α-Co, substitutional Sn atom (SnCo) | PBEsol | on-site magnetic moment of the solute: -0.1 μB | ΔM_tot (defective minus pristine cell): -3.8 μB